Computed values

| crystal | method | remark | result |
|---|---|---|---|
| CaSi contact on Si (110) | r2SCAN with HSE06 band edges | - | electron barrier 0.530 eV; hole barrier 0.589 eV |
| MoS$_{2}$ monolayer in contact with Pd (110) | r2SCAN+rVV10 with HSE06 band edges | this method failed a lab check: a barrier's change between two contacts, against spectra | electron barrier 0.904 eV; hole barrier 1.17 eV |
| MoTe$_{2}$ monolayer in contact with Pd (100) | r2SCAN+rVV10 with HSE06 band edges | this method failed a lab check: a barrier's change between two contacts, against spectra | electron barrier 0.839 eV; hole barrier 0.536 eV |
| Ir(001) on ZrSiO4(100) (zircon structure) | r2SCAN+rVV10 with HSE06 band edges | - | electron barrier 2.47 eV |
| Sb (0001) coating on Li-terminated γ-LiAlO2-structured LiAlO$_{2}$ (101) | r2SCAN+rVV10 with HSE06 band edges | - | electron barrier 3.73 eV |
| Li on InAlAs2(110) | r2SCAN with HSE06 band edges | this method failed a lab check: a barrier's change between two contacts on one III–V crystal; this method failed a lab check: a barrier's change between two nitrides or other such compounds on Si or Ge | electron barrier -0.159 eV; hole barrier 1.52 eV |
| Pb contact on GaSb (100) | r2SCAN with HSE06 band edges | this method failed a lab check: a barrier's change between two contacts on one III–V crystal; this method failed a lab check: a barrier's change between two nitrides or other such compounds on Si or Ge | electron barrier 0.535 eV; hole barrier 0.00236 eV |
| hexagonal Mg (0001)/orthorhombic RuGa$_{2}$ (001) contact | r2SCAN+rVV10 with HSE06 band edges | this method failed a lab check: a barrier's change between two metals on one substrate | electron barrier 0.691 eV; hole barrier -0.102 eV |
| Fm-3m Ag(111) on I4/mmm Ba2ZrS4(001) | r2SCAN+rVV10 with HSE06 band edges | this method failed a lab check: a barrier's change between two metals on one substrate | electron barrier -0.607 eV; hole barrier 1.97 eV |
| hexagonal NbN (10$\bar{1}$2)/wurtz-stannite AgCd$_{2}$GaS$_{4}$ (100) contact | r2SCAN+rVV10 with HSE06 band edges | this method failed a lab check: a barrier's change between two metals on one substrate | electron barrier 0.399 eV; hole barrier 1.83 eV |
| P4/nmm ZrS(001) on Fm-3m SrO(100), fit 2 | r2SCAN+rVV10 with HSE06 band edges | this method failed a lab check: a barrier's change between two metals on one substrate | electron barrier 2.75 eV; hole barrier 2.02 eV |
| hexagonal PtSb (10$\bar{1}$0)/tetragonal SnO$_{2}$ (100) contact | r2SCAN+rVV10 with HSE06 band edges | this method failed a lab check: a barrier's change between two metals on one substrate | electron barrier -0.323 eV; hole barrier 3.18 eV |
| monolayer phosphorene on Sb(01-12) | r2SCAN+rVV10 with HSE06 band edges | this method failed a lab check: a barrier's change between two contacts, against spectra | electron barrier 0.510 eV; hole barrier 1.01 eV |
| Cmcm BaPd(010) on R3m Ga3PO7(11-20) | r2SCAN+rVV10 with HSE06 band edges | this method failed a lab check: a barrier's change between two metals on one substrate | electron barrier 1.31 eV; hole barrier 4.16 eV |
| P6/mmm La10Si8O3(10-10) on P4mm BaTiO3(210) | r2SCAN+rVV10 with HSE06 band edges | this method failed a lab check: a barrier's change between two metals on one substrate | electron barrier 0.0473 eV; hole barrier 3.24 eV |
| R32 Ni3Se2(01-12) on Pnma PbBi2S4(001) | r2SCAN+rVV10 with HSE06 band edges | this method failed a lab check: a barrier's change between two metals on one substrate | electron barrier 0.109 eV; hole barrier 1.17 eV |